orthorhombic PtSi [Pnma], (001) surface, 11.8 Å film by optB88-vdW → work function 4.87 eV; vs expt.: PtSi (Pnma): work function 5.4 eV (300 K)
Nb4TeS3Se4, sheet by SevenNet-l3i5 (machine-learned potential) (remark: doubtful: the cell and its end members may not have kept one structure) → energy of mixing from NbSSe and NbTeSe as such sheets -13.10 meV/atom
Ge-I by GFN1-xTB (tight binding) → density of states within about 0.4 eV of the Fermi level 0.060 states/eV per atom, shear modulus (Hill average) 33.71 GPa, Young's modulus (Hill average) 87.05 GPa, elastic constant C11 104.9 GPa, elastic constant C12 51.78 GPa, elastic constant C44 39.53 GPa; vs expt.: shear modulus 53.82 GPa (cubic, 298 K), Young's modulus 141 GPa (single crystal), C11 128.4 GPa (single crystal, 298 K, adiabatic), C12 47.9 GPa (single crystal, 293 K, ultrasonic), C44 67.1 GPa (single crystal, 298 K)
ordered W0.25Mo0.75N [P-6m2], neutral vacancy on the Mo sublattice (VMo) (site 2 of 2), 32-atom supercell by r2SCAN → density of states within about 0.4 eV of the Fermi level 0.370 states/eV per atom
Pb5S4Se [C2/m] by revTPSS → theoretical widest gap near the Fermi level 0.255 eV, theoretical gap between filled and empty levels 0.255 eV
AgAlTe2 [R-3m] by PBE+D4 → density of states within about 0.2 eV of the Fermi level 0.355 states/eV per atom, mean Fermi velocity 5.112 10⁵ m/s
LaSi2NbO8 [I-4m2], Fe-on-Si substitution (FeSi) (site 1 of 2), sublattice concentration 1/8 by PBEsol → lattice constant a 6.875 Å, lattice constant c 6.029 Å, mean distance from the doped site to its 4 nearest neighbours 1.727 Å, change in volume per atom 0.668 %
auricupride (AuCu3), (111) face, 8.8 Å slab by r2SCAN (remark: doubtful) → density of states within about 0.2 eV of the Fermi level 0.193 states/eV per atom
ordered In0.5Ga0.5Sb0.25As0.75 [R3m], neutral antisite Ga on the As sublattice (GaAs) (next to 3 Ga and 1 In), 32-atom supercell by r2SCAN → mean outward shift of the defect site's first shell of neighbours -0.066 Å, largest shift of a host atom 0.125 Å
ordered In0.8Al0.2As [I-4m2], (100) face, 8.5 Å slab by PBEsol → mean distance to the nearest neighbour 2.571 Å, distance between the film's outermost nuclei 7.112 Å, shortest distance between two atoms 2.437 Å
TaWMoAs2P [Cm] by PBEsol → density of states within about 0.4 eV of the Fermi level 0.442 states/eV per atom
orthorhombic Bi2Se3 [Pnma], 2D form, 2 monolayers by HSE06@PBE → ionization energy 5.64 eV
CeTh2O6 [Immm], (001) face, 17.5 Å slab by r2SCAN → mean distance to the nearest neighbour 2.338 Å, distance between the film's outermost nuclei 15.52 Å, shortest distance between two atoms 2.252 Å
Hg3S2Te [P3m1], (11-20) face, 6.6 Å slab by PBE+D3(BJ) → electron affinity 4.49 eV
ordered AlP0.375As0.625 [Cm], neutral antisite As on the P sublattice (AsP) (site 2 of 3), 32-atom supercell by PBE → mean outward shift of the defect site's first shell of neighbours 0.058 Å, largest shift of a host atom 0.070 Å
ordered Ge0.5Si0.5O2 [I-4], Al-on-Si substitution (AlSi), sublattice concentration 1/5 by PBE → lattice constant a 5.080 Å, lattice constant c 7.636 Å, mean distance from the doped site to its 4 nearest neighbours 1.764 Å, change in volume per atom 3.288 %
AlSc2Ga3N6 [P31m], (10-10) face, 14.8 Å slab by PBEsol → mean distance to the nearest neighbour 1.929 Å, distance between the film's outermost nuclei 13.43 Å, shortest distance between two atoms 1.858 Å
SiH [P-3m1], Sb-on-Si substitution (SbSi), sublattice concentration 1/18 by r²SCAN+D3(BJ) (remark: doubtful) → net spin moment of the cell 0.499 μB, largest spin moment on one atom 0.022 μB
ordered Ta0.5Nb0.5Ga3 [C2/m], neutral H interstitial (H_{i}), 24-atom supercell, referenced to the pure elements by PW91 (remark: doubtful: it includes the strain energy of another functional's geometry) → formation energy 1.00 eV
Ge3Si7 [Imm2] by PBEsol → theoretical widest gap near the Fermi level 0.359 eV, theoretical gap between filled and empty levels 0.359 eV; vs expt.: Si0.7Ge0.3 (alloy, amorphous): optical gap 1.5 eV (film, hydrogenated (a-SiGe:H), Tauc plot)
Zr3NbHf2C3N3 [P31m] by PBE → density of states within about 0.4 eV of the Fermi level 0.312 states/eV per atom, shear modulus (Hill average) 138.3 GPa, Young's modulus (Hill average) 347.8 GPa, highest zone-centre vibration of the computed cell 681.2 cm⁻¹, energy of mixing from HfZrCN and NbZrCN in the P3m1 structure 7.494 meV/atom
ordered Ga0.4Al0.6P0.4As0.6 [Imm2], (100) face, 4.0 Å slab by PBEsol → electron affinity 3.71 eV
InGa5Te6 [Cm] by HSE06@PBE → theoretical smallest direct gap 1.481 eV
FeSe2 [Pa-3] by PBEsol (remark: doubtful) → density of states within about 0.4 eV of the Fermi level 0.177 states/eV per atom
Al2SbAs [P-4m2] by MACE-MPA-0 (machine-learned potential) → volume 26.4 Å³ per atom
beta-Ga2O3 [C2/m], (100) face, 6.1 Å slab by RPBE → ionization energy 6.94 eV
Y3LaN4 [Pm-3m] by MACE-MPA-0 (machine-learned potential) → volume 15.9 Å³ per atom
NiAs-type NiTe [P63/mmc], neutral H interstitial, 32-atom cell by r2SCAN → density of states within about 0.4 eV of the Fermi level 0.564 states/eV per atom
ordered In0.5Ga0.5S [P-3m1], 2D form, 4 monolayers by PBE+D3(BJ) → electron affinity 4.47 eV
HfGeO4 [I41/a], (001) surface, 10.4 Å film by PBEsol → mean distance to the nearest neighbour 1.832 Å, distance between the film's outermost nuclei 9.619 Å, shortest distance between two atoms 1.778 Å
GaRbS2 [C2/c] by r2SCAN → volume 28.8 Å³ per atom
ordered GeS0.5Se0.5 [P2_1/m] by rVV10 (remark: without LO-TO splitting) → highest zone-center phonon 283 cm⁻¹